| Compound | Symmetry | Case | Functional | Remark | Result |
|---|---|---|---|---|---|
| hexagonal CsBa2PCl2 | P-6m2 | - | PET-OMat-S (machine-learned potential) | - | heat of formation -1.8 eV atom⁻¹ |
| orthorhombic B3PAs2 | Imm2 | (100) plane strained biaxially by +2.4% | DFT (PBEsol) | without LO-TO splitting | maximum zone-center phonon frequency (no LO-TO splitting) 725 cm^-1 |
| monoclinic Ag2Cu3InSn2 | Pm | 4.5 GPa | r2SCAN meta-GGA | - | atomic volume 17 Å³/atom |
| Sb2Ge3O9 | - | sheet, +1.5% uniaxial strain in its plane, at right angles to a shortest lattice vector, other dimensions held | r2SCAN meta-GGA | - | ionization energy 6.7 eV |
| hexagonal NiCuAl6 | P-6m2 | - | DFT (PBE) | - | D_calc 3.854 g cm⁻³; average nearest-neighbor distance ⟨dNN⟩ 2.489 angstrom; cell length a 4.281 angstrom; c 7.714 angstrom; avg. NN distance at the Cu site (11 neighbors) 2.676 angstrom |
| wurtzite MgO | - | under +1.12% shear between [1-100] and [11-20] | DFT (PBEsol) | - | average nearest-neighbor distance ⟨dNN⟩ 1.973 angstrom; distance from oxygen to the closest atom in its first coordination shell 1.973 angstrom; maximum first-shell bond length around oxygen 1.993 angstrom |
| tetragonal ReMoO6 | P4mm | - | DFT (PBE) | - | heat of formation -1.8 eV atom⁻¹ |
| cubic ordered Mg0.75Zn0.25O | Pm-3m | under +2.25% shear between [001] and [110] | HSEsol | - | calculated smallest valence-to-conduction band gap at the same k-point 5.075 eV |